Q: What does SOGGA give for the (010) surface of Cd5Se3Te2 (R3m) (4.4 Å thick film) (remark: doubtful: it includes the strain energy of another functional's geometry)?
A: The γ_surf is 0.25 J/m2.